Computed values

r²SCAN+rVV10//rev-vdW-DF2 run on Al(CH₃)₂ClF* → Al(CH₃)₂F* + Cl* on the Al-terminated Al₃Ti(110) surface (remark: this method puts whole depositions too far uphill) finished: reaction energy (each species adsorbed separately) = 0.05 eV
one-shot HSE06 on r²SCAN+rVV10 orbitals and geometries run on free-standing (01-11) film of 6 cation layers cut from hexagonal (P-3m1) La2O3, Miller indices referred to a 3.9 × 3.9 × 6.1 Å cell, 2×1 surface cell, 1 NH₃ adsorbed per 55 Å² cell on each surface (remark: not checked against measurements) finished: surface energy (mean of both faces, relative to the crystal and free NH3 at 0 K) = 0.46 J/m², energy relative to the bulk hexagonal (P-3m1) phase and free NH3 at 0 K = 131.2 meV per cation, energy change from the bare film (per NH3 taken up, negative if favorable) = -0.726 eV